Calculated properties

HSE06 run on Bi2HfO6Sn [R3] finished: volume = 15.2 Å³ per atom
r2SCAN+D3(BJ) run on Re3S4Se4Ti [P3m1] finished: volume = 19.5 Å³ per atom